C on B's site beside P on N's site in free-standing monolayer h-BN
functional: HSE06
remark: such sites, shapes and spins missed their lab check
shortest C–N bond length, charge state 0: 1.41 Å
Bader charge of the C atom in charge state 0: 0.19 e
shortest P–C bond length, charge state 0: 1.79 Å
Bader charge of the P atom in charge state 0: 0.19 e
total spin magnetisation (q = -1): 0.0 Bohr magnetons
shortest C–N bond length, charge state -1: 1.45 Å